When the gas-phase dissociative electron attachment e⁻ + InMe2(hfac) → InMe2⁻ + hfac (hfac: hexafluoroacetylacetonato) is calculated with r²SCAN-D4//ωB97X-D3(BJ) (remark: not checked against measurements), the E_th (thermochemical, 0 K) is 3.20 eV.
When the gas-phase dissociative ionization e⁻ + GaMe2(tBu) → GaMe(tBu)⁺ + CH3 + 2 e⁻ is calculated with ωB97M-V//ωB97X-D3(BJ) (remark: not checked against measurements), the E_th (thermochemical, 0 K) is 8.92 eV.
When the gas-phase dissociative ionization e⁻ + InH3(NHMe2) → InH3⁺ (as loosely held pieces) + HNMe2 + 2 e⁻ is calculated with PBE0-D3(BJ)//ωB97X-D3(BJ) (remark: not checked against measurements), the E_th (thermochemical, 0 K) is 10.34 eV.
We ran r²SCAN-D4//ωB97X-D3(BJ) on the gas-phase dissociative ionization e⁻ + GeCl2(py) → GeCl2 + pyridine⁺ + 2 e⁻ (py: pyridine) (remark: not checked against measurements) and found that its E_th (thermochemical, 0 K) is 9.84 eV.